{"compound": "Sr2PdLi", "space_group": "P4/mmm", "method": "AM05", "density of states within about 0.2 eV of the Fermi energy [states/eV per atom]": 0.712, "average electron speed at the Fermi level [10⁵ m/s]": 4.563}
{"compound": "AuInO2", "space_group": "P6_3/mmc", "system": "using the AuBiO2 cell parameters", "method": "WC", "density of states within about 0.2 eV of the Fermi energy [states/eV per atom]": 0.352}
{"compound": "ordered Cd0.5Zn0.5S", "space_group": "P4/mmm", "method": "DFT (LDA)", "density of states within about 0.2 eV of the Fermi energy [states/eV per atom]": 0.210, "average electron speed at the Fermi level [10⁵ m/s]": 3.761}
{"compound": "Pb7Bi2", "space_group": "P-31m", "system": "under biaxial strain of -2.4% in the (0001) plane", "method": "DFT (LDA)", "remark": "doubtful: the k-mesh, or the interpolation on it, may be too coarse", "density of states within about 0.2 eV of the Fermi energy [states/eV per atom]": 0.610, "E_strained − E_unstrained [meV per atom]": 7.452, "⟨σ_∥⟩ (tension positive) [GPa]": -2.010}
{"compound": "ZrTiZnGa", "space_group": "I-4m2", "system": "-3.6% biaxial strain in the (001) plane, other dimensions held", "method": "AM05", "density of states within about 0.2 eV of the Fermi energy [states/eV per atom]": 0.744, "average electron speed at the Fermi level [10⁵ m/s]": 3.559}
{"compound": "NbCu2", "space_group": "I4/mmm", "method": "SG4", "density of states within about 0.2 eV of the Fermi energy [states/eV per atom]": 0.702, "average electron speed at the Fermi level [10⁵ m/s]": 5.706, "VRH shear modulus G [GPa]": 60.95, "Hill-averaged Young's modulus [GPa]": 163.6, "elastic stiffness c11 [GPa]": 241.3, "elastic stiffness c12 [GPa]": 131.6}
{"compound": "Ir7Ni3", "space_group": "C2/m", "system": "under biaxial strain of +2.25% in the (001) plane", "method": "DFT-PBEsol", "density of states within about 0.2 eV of the Fermi energy [states/eV per atom]": 1.598, "spin polarization ratio near the Fermi energy [%]": 1.95, "largest atomic spin magnetic moment [μ_B]": 0.302, "E_strained − E_unstrained [meV per atom]": 22.63, "⟨σ_∥⟩ (tension positive) [GPa]": 12.15}
{"compound": "CaCd5As4", "space_group": "P-3m1", "method": "LDA (VWN)", "density of states within about 0.2 eV of the Fermi energy [states/eV per atom]": 0.180}
{"compound": "CoIn8", "space_group": "P-62m", "system": "+1.5% biaxial strain in the (0001) plane, other dimensions held", "method": "DFT-PBEsol", "density of states within about 0.2 eV of the Fermi energy [states/eV per atom]": 0.450, "⟨σ_∥⟩ (tension positive) [GPa]": 1.687}
{"compound": "TaPt2Pd", "space_group": "Pmmn", "system": "under biaxial strain of +1.6% in the (001) plane", "method": "DFT-PBEsol", "density of states within about 0.2 eV of the Fermi energy [states/eV per atom]": 0.458, "E_strained − E_unstrained [meV per atom]": 10.96, "⟨σ_∥⟩ (tension positive) [GPa]": 6.991}
{"compound": "RuOCl2", "space_group": "Immm", "system": "P = 4 GPa", "method": "r2SCAN+rVV10", "density of states within about 0.2 eV of the Fermi energy [states/eV per atom]": 0.238, "average electron speed at the Fermi level [10⁵ m/s]": 7.377}
{"compound": "SiBiS", "space_group": "C2/m", "method": "rev-vdW-DF2", "density of states within about 0.2 eV of the Fermi energy [states/eV per atom]": 0.135}
{"compound": "Nb3Mo2Al", "space_group": "P4/mmm", "method": "rSCAN", "density of states within about 0.2 eV of the Fermi energy [states/eV per atom]": 0.553}
{"compound": "Pd5SnTe2", "space_group": "I4/mmm", "system": "under biaxial strain of +2% in the (001) plane", "method": "HSE06+D3(BJ)", "density of states within about 0.2 eV of the Fermi energy [states/eV per atom]": 0.365}
{"compound": "2H-NbSe2", "space_group": "P63/mmc", "system": "+4.5% uniaxial strain along [1-100]", "method": "MS-B86bl", "density of states within about 0.2 eV of the Fermi energy [states/eV per atom]": 0.935}
{"compound": "LuCoGa5", "space_group": "P4/mmm", "method": "optB88-vdW", "density of states within about 0.2 eV of the Fermi energy [states/eV per atom]": 0.290}